Computed values

double perovskite Sr<sub>2</sub>MgOsO<sub>6</sub> | DFT (r2SCAN) | site moments (Os) 0.90 μB
AgGaSiSe<sub>4</sub> in I-4, #82 | r²SCAN+rVV10 | energy of formation -0.5 eV per atom
W<sub>3</sub>MoTe<sub>4</sub>Se<sub>4</sub> in P3m1, #156 | r²SCAN shifted to the HSE06 gap+SOC | theoretical onset above band gap 0.88 eV | onset of direct absorption at 10 per μm 1.65 eV | direct absorption at 589 nm 19 per μm | efficiency of an ideal solar cell 0.5 μm thick by direct absorption 5.1 %
RbAmTe<sub>4</sub> in P4/nbm, #125 | r²SCAN+rVV10 | spin polarisation of current -18 %
Ti<sub>5</sub>Ir<sub>4</sub>Pd in P4/mmm, #123 | DFT (r2SCAN) | states at Fermi level with spin-orbit coupling 0.84 per eV per atom
Cu<sub>7</sub>ZnAl<sub>4</sub> in P-1, #2 | DFT (r2SCAN) | resistivity times mean free path along worst axis 13.8 ×10⁻¹⁶ Ω m²
NaAg2TeCl8 in P2/m | r²SCAN+rVV10 | volume 25 Å³ per atom
Ag3Ga in Pmmn | DFT (r2SCAN) | resistivity times mean free path along worst axis 11.0 ×10⁻¹⁶ Ω m²
Ta<sub>4</sub>GaGeC<sub>2</sub> in P-6m2, #187 | DFT (r2SCAN) | unscreened plasma energy of free electrons 4.58 eV | least unscreened plasma energy over polarisations 2.85 eV | lowest plasmon 21.74 eV | sunlight absorbed by an opaque piece 43 % | daylight through a 10 nm film 27 % | width of hyperbolic range 0.00 eV
Nb<sub>6</sub>CoGa<sub>2</sub> in P-62m, #189 | DFT (r2SCAN) | interband ε2 (3 eV) 19 | interband ε2 (5 eV) 13
half-Heusler LiMgBi | r²SCAN+rVV10 | electrons per atom (filled shells, Bi 6s) 1.8 | band centre from the valence band top (filled shells, Bi 6s) -10.51 eV | electrons per atom (filled shells, Bi 6p) 4.9 | band centre from the valence band top (filled shells, Bi 6p) -1.95 eV
ErMnNi<sub>4</sub> in F-43m, #216 | DFT (r2SCAN) (remark: 4f moments left out) | log moment slope with log volume 0.35 | hydrostatic bulk modulus 153 GPa